DFT results

Calculations on MgZn2S3 (space group P3m1) with mBJ yield a calculated minimum direct band gap of 3.903 eV.